According to r2SCAN, monoclinic Ca2AlTiO6 (#12) has an atomic volume of 10.8 Å³ per atom.